{"formula": "HfO₂:Y (6.25 cat%) in the monoclinic P21/c phase with compensating V_O on 1.56% of sites", "case": "+2% biaxial strain relative to the polar phase's (001) plane, lowest-energy orientation for this phase, one Hf₃₀Y₂O₆₃ SQS cell", "xc": "r2SCAN+rVV10", "density [g/cc]": 9.762, "effective frequency of the polar lattice vibrations [cm⁻¹]": 342}
{"formula": "Al3Sc", "sg": "Pm-3m", "case": "randomly placed Sc atoms on Al sites, 2.9 per 100 lattice sites, or 4% of the Al sites", "xc": "DFT-PBEsol", "density [g/cc]": 3.09, "(V − V_perfect)/V_perfect at equal number of lattice sites (uncertainty ≥ 0.5 pp) [%]": 1.5}
{"formula": "tetragonal (P42/nmc) ZrO2", "case": "clamped to the polar phase's (001) plane at -3% biaxial strain, in its own lowest orientation", "xc": "r2SCAN+rVV10", "density [g/cc]": 6.218, "effective frequency of the polar lattice vibrations [cm⁻¹]": 240}
{"formula": "aluminum-doped tetragonal ZrO₂ (space group P42/nmc) with Al on 6.25% of its cation sites and compensating vacancies on 1.56% of its O sites", "case": "fully relaxed Zr₃₀Al₂O₆₃ supercell, one special quasi-random structure", "xc": "r2SCAN+rVV10", "density [g/cc]": 5.921, "effective frequency of the polar lattice vibrations [cm⁻¹]": 225}
{"formula": "wurtzite-type Al₀.₇₅Sc₀.₂₅N with zinc substituted on 4.17% and zirconium on 4.17% of the cation sites", "case": "fully relaxed Al₃₂Sc₁₂Zr₂Zn₂N₄₈ supercell, one special quasi-random structure", "xc": "r2SCAN+rVV10", "density [g/cc]": 3.603, "effective polar-mode frequency perpendicular to the c-axis [cm⁻¹]": 606, "effective frequency of polar phonons polarized along c [cm⁻¹]": 495}
{"formula": "tetragonal (P42/nmc) Hf₀.₅Zr₀.₅O₂ co-doped with 6.25 at.% Al and 3.12 at.% W (cation basis)", "case": "fully relaxed Zr₁₅Hf₁₄Al₂WO₆₄ supercell, one special quasi-random structure", "xc": "r2SCAN+rVV10", "remark": "the tetragonal cell is distorted, and is tetragonal only on average", "density [g/cc]": 7.975}
{"formula": "tetragonal WSi₂ (tungsten disilicide)", "sg": "I4/mmm, No. 139", "case": "random substitution of silicon by carbon, c = 3.2/100 per lattice site, or 5% relative to Si sites only", "xc": "DFT-PBEsol", "remark": "many defects may have changed form on relaxing", "density [g/cc]": 9.98, "(V − V_perfect)/V_perfect at equal number of lattice sites (uncertainty ≥ 0.5 pp) [%]": -1.0}
{"formula": "Sc-Nb co-doped m-HfO₂ (P21/c), 12.5 cat% Sc and 12.5 cat% Nb", "case": "fully relaxed Hf₂₄Sc₄Nb₄O₆₄ supercell, one special quasi-random structure", "xc": "r2SCAN+rVV10", "density [g/cc]": 8.988, "effective frequency of the polar lattice vibrations [cm⁻¹]": 343}
{"formula": "orthorhombic ZrSi₂ (zirconium disilicide)", "sg": "Cmcm, No. 63", "case": "antisite mixing between the sublattices, long-range atomic order 0.89, ordered limit 1, random limit 0", "xc": "DFT-PBEsol", "density [g/cc]": 4.92, "(V − V_perfect)/V_perfect at equal number of lattice sites (uncertainty ≥ 0.5 pp) [%]": 1.6}
{"formula": "solid Al(C14H26N3)(Me)2 (C14H26N3 has SMILES CC(C)(C)NCc1ccc(CNC(C)(C)C)[n-]1)", "case": "molecular crystal in the P1̄ structure, primitive cell of 2 formula units", "xc": "rev-vdW-DF2", "density [g/cc]": 1.091}
{"formula": "wurtzite-type AlN with calcium substituted on 16.7% and germanium on 16.7% of the cation sites", "case": "fully relaxed Al₃₂Ca₈Ge₈N₄₈ supercell, one special quasi-random structure", "xc": "r2SCAN+rVV10", "density [g/cc]": 3.670, "effective polar-mode frequency perpendicular to the c-axis [cm⁻¹]": 575, "effective frequency of polar phonons polarized along c [cm⁻¹]": 531}
{"formula": "wurtzite-type Al₀.₈₃Sc₀.₁₇N with yttrium substituted on 16.7% of the cation sites", "case": "fully relaxed Al₃₂Sc₈Y₈N₄₈ supercell, one special quasi-random structure", "xc": "r2SCAN+rVV10", "density [g/cc]": 3.750, "effective polar-mode frequency perpendicular to the c-axis [cm⁻¹]": 571, "effective frequency of polar phonons polarized along c [cm⁻¹]": 475}
{"formula": "wurtzite-type GaN with indium substituted on 16.7% of the cation sites", "case": "fully relaxed Ga₄₀In₈N₄₈ supercell, one special quasi-random structure", "xc": "r2SCAN+rVV10", "density [g/cc]": 6.351, "effective polar-mode frequency perpendicular to the c-axis [cm⁻¹]": 536, "effective frequency of polar phonons polarized along c [cm⁻¹]": 512}
{"formula": "YSi", "sg": "Cmcm", "case": "randomly placed Si vacancies, 6.2 per 100 lattice sites, or 12% of the Si sites", "xc": "DFT-PBEsol", "density [g/cc]": 4.49, "(V − V_perfect)/V_perfect at equal number of lattice sites (uncertainty ≥ 0.5 pp) [%]": -0.3}
{"formula": "ZrO₂:Be (3.12 cat%) in the monoclinic P21/c phase with compensating V_O on 1.56% of sites", "case": "0% biaxial strain relative to the polar phase's (111) plane, lowest-energy orientation for this phase, one Zr₃₁BeO₆₃ SQS cell", "xc": "r2SCAN+rVV10", "remark": "the monoclinic phase is strongly distorted", "density [g/cc]": 5.638, "effective frequency of the polar lattice vibrations [cm⁻¹]": 278}
{"formula": "amorphous Ta₂N (a-Ta₂N)", "case": "spin-restricted", "xc": "DFT-r2SCAN", "remark": "not checked against measurements; a learned potential made the glass", "density [g/cc]": 14.87, "density of states at the Fermi level [states/(eV atom)]": 0.42}
{"formula": "lanthanum-doped tetragonal Hf₀.₅Zr₀.₅O₂ (space group P42/nmc) with La on 6.25% of its cation sites and compensating vacancies on 1.56% of its O sites", "case": "fully relaxed Hf₁₅Zr₁₅La₂O₆₃ supercell, one special quasi-random structure", "xc": "r2SCAN+rVV10", "remark": "the tetragonal cell is distorted, and is tetragonal only on average; the atoms moved further after the cell was relaxed, which leaves some stress", "density [g/cc]": 8.130, "effective frequency of the polar lattice vibrations [cm⁻¹]": 198}
{"formula": "solid Rh2(C11H19N2)4 (C11H19N2 has SMILES CC(C)(C)c1cc(C(C)(C)C)[n-]n1)", "case": "molecular crystal in the C2/c structure, primitive cell of 2 formula units", "xc": "rev-vdW-DF2", "density [g/cc]": 1.320, "unique-axis length [angstrom]": 14.976, "wavenumber of the softest optical mode at Γ [cm⁻¹]": 13}
{"formula": "Ge-substituted ZrO₂ with the tetragonal P42/nmc structure and an Ge cation fraction of 12.5%", "case": "fully relaxed Zr₂₈Ge₄O₆₄ supercell, one special quasi-random structure", "xc": "r2SCAN+rVV10", "remark": "the tetragonal cell is distorted, and is tetragonal only on average", "density [g/cc]": 6.020, "effective frequency of the polar lattice vibrations [cm⁻¹]": 243}
{"formula": "polar orthorhombic (Pca21) HfO₂ with La on 6.25% of the cation sites and Nb on 6.25% of the cation sites", "case": "(001) film, -2% epitaxial strain, one Hf₂₈La₂Nb₂O₆₄ SQS supercell", "xc": "r2SCAN+rVV10", "density [g/cc]": 10.230, "effective frequency of the polar lattice vibrations [cm⁻¹]": 311}
{"formula": "hexagonal TaN (tantalum nitride)", "sg": "P6̄m2, No. 187", "case": "randomly distributed N vacancies, c = 11.8/100 per lattice site, or 24% relative to N sites only", "xc": "DFT-PBEsol", "density [g/cc]": 15.1, "(V − V_perfect)/V_perfect at equal number of lattice sites (uncertainty ≥ 0.5 pp) [%]": -0.9}
{"formula": "monoclinic (P21/c) Hf0.5Zr0.5O2 with uncompensated vacancies on 4.69% of the O sites", "case": "stress-free, one quasi-random Hf16Zr16O61 cell", "xc": "r2SCAN+rVV10", "density [g/cc]": 7.992, "effective frequency of the polar lattice vibrations [cm⁻¹]": 354}
{"formula": "solid Mo(C5H4tBu)2(Se2)", "case": "molecular crystal in the P21/c structure, primitive cell of 4 formula units", "xc": "rev-vdW-DF2", "density [g/cc]": 1.822, "unique-axis length [angstrom]": 13.981}
{"formula": "monoclinic (P21/c) HfO₂ supercell with 6.25 Sr atoms per 100 cation sites and 3.12 compensating vacancies per 100 O sites, with the dopants filling consecutive cation planes stacked along [001] of the polar phase", "case": "no external stress, supercell composition Hf₃₀Sr₂O₆₂", "xc": "r2SCAN+rVV10", "density [g/cc]": 9.759, "effective frequency of the polar lattice vibrations [cm⁻¹]": 337}